First-principles data

- tetragonal BaHf2O6Sn (P4/mmm, No. 123): SCAN effective mass of electrons 0.85 mₑ
- rhombohedral GaInO6Sc2 (R3, No. 146): GGA-PBE effective mass of electrons 0.43 mₑ
- trigonal I2KTl (P-3m1, No. 164): RPBE effective mass of electrons 0.44 mₑ
- rhombohedral AlIn3O6 (R3, No. 146): GGA-PBEsol effective mass of electrons 0.20 mₑ
- trigonal Ge2Sc2Te5 (P-3m1, No. 164): DFT-LDA effective mass of electrons 0.49 mₑ
- orthorhombic AlBN2 (Pmm2, No. 25): DFT-LDA effective mass of electrons 0.51 mₑ
- hexagonal I2PPbSc (P-6m2, No. 187): DFT-LDA effective mass of electrons 0.88 mₑ
- In2GaAl3N6 (Cm), -1.2% biaxial strain in the (001) plane: PBE+D4 effective mass of electrons 0.20 mₑ
- hexagonal Ba2CsI2P (P-6m2, No. 187), sheared by +1.12% between the [0001] and [11-20] axes: DFT-LDA effective mass of electrons 0.37 mₑ
- monoclinic O4Pb3Sn (Pm, No. 6): rev-vdW-DF2 (remark: doubtful: the k-points may have missed a band edge, or a crossing of bands) effective mass of electrons 0.46 mₑ
- SrCaTi2O6 (I-42m): BLYP (remark: doubtful) effective mass of electrons 0.83 mₑ
- monoclinic RuO4 (ruthenium tetraoxide) (C2/c, No. 15), +1.6% uniaxial strain parallel to [001]: r2SCAN+D3(BJ) effective mass of electrons 2.46 mₑ